Within DFT-r2SCAN, mode I cleavage on (111) in Ir3Ta [Pm-3m] (Cu₃Au-type, interplanar spacing 2.25 Å at the cut, Ir and Ta exposed on both fracture surfaces) is found to have a rigid separation energy (at a rigid opening of 1.05 Å) of 3.767 J/m², a rigid separation energy (at a rigid opening of 1.4 Å) of 4.667 J/m², a rigid separation energy (at a rigid opening of 1.9 Å) of 5.424 J/m², a rigid separation energy (at a rigid opening of 2.6 Å) of 5.881 J/m², a rigid separation energy (at a rigid opening of 3.6 Å) of 6.071 J/m² and a rigid separation energy (rigidly separated, far apart) of 6.120 J/m².

Cleavage fracture on a (100) plane decorated with Pt_Mo substitutional defects in Mo [Im-3m] (platinum sheet concentration 2.52/nm², equivalent to 1 in every 4 primitive planar cells, neutral supercell, split at an interlayer distance of 1.58 Å) was studied in DFT-r2SCAN (remark: r2SCAN probably overstates the clean faces' magnetism), where its rigid separation energy (rigidly separated, far apart) equals 6.672 J/m².

Cleavage along a (10-10) plane decorated with B interstitials in TaN [P-6m2] (WC-type structure, 2.95 B per nm² or 1 per 4 primitive surface cells, neutral cell, cleaved between planes 1.70 Å apart, N-terminated on one side and Ta-terminated on the other) was studied in DFT-r2SCAN (remark: r2SCAN probably overstates the clean faces' magnetism), where its rigid separation energy (at a rigid opening of 0.25 Å) equals 0.814 J/m², its rigid separation energy (at a rigid opening of 0.45 Å) equals 1.961 J/m², its rigid separation energy (at a rigid opening of 0.65 Å) equals 3.089 J/m², its rigid separation energy (at a rigid opening of 0.9 Å) equals 4.237 J/m², its rigid separation energy (at a rigid opening of 1.4 Å) equals 5.295 J/m² and its rigid separation energy (at a rigid opening of 2.2 Å) equals 5.709 J/m².

Mode I cleavage on (111) in InP [F-43m] (cleaved between atomic layers 2.56 Å apart, one surface In-terminated and the other P-terminated) was studied in DFT-r2SCAN (remark: may depend on the slab's thickness), where its rigid separation energy (rigidly separated, far apart) equals 2.619 J/m².

Within DFT-r2SCAN, mode I cleavage on (10-10) in Ti2AlC [P6_3/mmc] (MAX-phase structure, a corrugated cut whose sides interlock by 0.88 Å, with Al outermost on both sides) (remark: r2SCAN probably overstates the clean faces' magnetism; this cut was chosen for its relaxed work, and a flat one may break fewer bonds) is found to have a rigid separation energy (at a rigid opening of 0.15 Å) of 0.138 J/m², a rigid separation energy (at a rigid opening of 0.3 Å) of 0.469 J/m², a rigid separation energy (at a rigid opening of 0.45 Å) of 0.898 J/m², a rigid separation energy (at a rigid opening of 0.56 Å) of 1.237 J/m², a rigid separation energy (at a rigid opening of 0.6 Å) of 1.362 J/m² and a rigid separation energy (at a rigid opening of 0.8 Å) of 1.962 J/m².

Cleavage fracture on a (0001) plane decorated with Os_Ru substitutional defects in Ru [P6_3/mmc] (osmium sheet concentration 3.95/nm², equivalent to 1 in every 4 primitive planar cells, neutral supercell, split at an interlayer distance of 2.13 Å) was studied in DFT-r2SCAN, where its rigid separation energy (at a rigid opening of 0.25 Å) equals 0.486 J/m², its rigid separation energy (at a rigid opening of 0.45 Å) equals 1.243 J/m², its rigid separation energy (at a rigid opening of 0.51 Å) equals 1.484 J/m², its rigid separation energy (at a rigid opening of 0.65 Å) equals 2.042 J/m², its rigid separation energy (at a rigid opening of 0.9 Å) equals 2.975 J/m² and its rigid separation energy (at a rigid opening of 1.4 Å) equals 4.387 J/m².

Within DFT-r2SCAN, cleavage fracture on a (001) plane decorated with Re_Mo substitutional defects in MoSi2 [I4/mmm] (C11b-type structure, Re coverage 2.44 nm⁻² (1 per 4 in-plane primitive cells), neutral supercell, cut across a 1.33 Å interplanar gap, both faces Si-terminated) is found to have a rigid separation energy (at a rigid opening of 0.25 Å) of 0.408 J/m², a rigid separation energy (at a rigid opening of 0.45 Å) of 1.056 J/m², a rigid separation energy (at a rigid opening of 0.57 Å) of 1.487 J/m², a rigid separation energy (at a rigid opening of 0.65 Å) of 1.776 J/m², a rigid separation energy (at a rigid opening of 0.9 Å) of 2.631 J/m² and a rigid separation energy (at a rigid opening of 1.4 Å) of 3.876 J/m².

Within DFT-r2SCAN, cleavage on the (110) plane of CoAl [Pm-3m] (cut between atomic planes 1.99 Å apart, with Co and Al outermost on both sides) (remark: alternating moments, which are left out, would lower it) is found to have a rigid separation energy (at a rigid opening of 1.05 Å) of 3.164 J/m², a rigid separation energy (at a rigid opening of 1.4 Å) of 3.907 J/m², a rigid separation energy (at a rigid opening of 1.9 Å) of 4.526 J/m², a rigid separation energy (at a rigid opening of 2.6 Å) of 4.890 J/m², a rigid separation energy (at a rigid opening of 3.6 Å) of 5.034 J/m² and a rigid separation energy (rigidly separated, far apart) of 5.074 J/m².

Within DFT-r2SCAN, cleavage fracture on a (111) plane decorated with Sc_Co substitutional defects in CoSi2 [Fm-3m] (fluorite-type structure, 2.05 Sc per nm² (1 per 4 primitive surface cells), charge-neutral cell, cleaved between atomic planes 1.53 Å apart, Si-terminated on both sides) is found to have a rigid separation energy (at a rigid opening of 0.25 Å) of 0.356 J/m², a rigid separation energy (at a rigid opening of 0.45 Å) of 0.890 J/m², a rigid separation energy (at a rigid opening of 0.65 Å) of 1.426 J/m², a rigid separation energy (at a rigid opening of 0.9 Å) of 1.982 J/m², a rigid separation energy (at a rigid opening of 1.4 Å) of 2.609 J/m² and a rigid separation energy (at a rigid opening of 2.2 Å) of 2.887 J/m².

Mode I cleavage on (111) in Pt3Ti [Pm-3m] (Cu₃Au-type, interplanar spacing 2.26 Å at the cut, Pt and Ti exposed on both fracture surfaces) was studied in DFT-r2SCAN, where its rigid separation energy (at a rigid opening of 0.15 Å) equals 0.150 J/m², its rigid separation energy (at a rigid opening of 0.3 Å) equals 0.504 J/m², its rigid separation energy (at a rigid opening of 0.45 Å) equals 0.946 J/m², its rigid separation energy (at a rigid opening of 0.5 Å) equals 1.100 J/m², its rigid separation energy (at a rigid opening of 0.6 Å) equals 1.407 J/m² and its rigid separation energy (at a rigid opening of 0.8 Å) equals 1.985 J/m².

Cleavage through a sheet of V on Ir sites in the (111) plane of Ir [Fm-3m] (3.91 V per nm² or 1 per 4 primitive cells of the plane, neutral cell, cut between atomic planes 2.22 Å apart) was studied in DFT-r2SCAN, where its rigid separation energy (at a rigid opening of 0.25 Å) equals 0.580 J/m², its rigid separation energy (at a rigid opening of 0.45 Å) equals 1.415 J/m², its rigid separation energy (at a rigid opening of 0.65 Å) equals 2.277 J/m², its rigid separation energy (at a rigid opening of 0.9 Å) equals 3.205 J/m², its rigid separation energy (at a rigid opening of 1.4 Å) equals 4.434 J/m² and its rigid separation energy (at a rigid opening of 2.2 Å) equals 5.222 J/m².

Within DFT-r2SCAN, cleavage through a sheet of Sn on Cu sites in the (111) plane of Cu [Fm-3m] (6.03 Sn per nm² or 1 per 3 primitive cells of the plane, neutral cell, cut between atomic planes 2.06 Å apart) is found to have a rigid separation energy (at a rigid opening of 0.25 Å) of 0.166 J/m², a rigid separation energy (at a rigid opening of 0.45 Å) of 0.429 J/m², a rigid separation energy (at a rigid opening of 0.49 Å) of 0.486 J/m², a rigid separation energy (at a rigid opening of 0.65 Å) of 0.705 J/m², a rigid separation energy (at a rigid opening of 0.9 Å) of 1.014 J/m² and a rigid separation energy (at a rigid opening of 1.4 Å) of 1.460 J/m².

Mode I cleavage on (100) in CaO [Fm-3m] (cleavage across an interplanar gap of 2.40 Å, exposing Ca and O atoms on each side) was studied in DFT-r2SCAN, where its rigid separation energy (at a rigid opening of 1.4 Å) equals 1.262 J/m², its rigid separation energy (at a rigid opening of 1.9 Å) equals 1.441 J/m², its rigid separation energy (at a rigid opening of 2.6 Å) equals 1.547 J/m², its rigid separation energy (at a rigid opening of 3.6 Å) equals 1.590 J/m² and its rigid separation energy (rigidly separated, far apart) equals 1.600 J/m².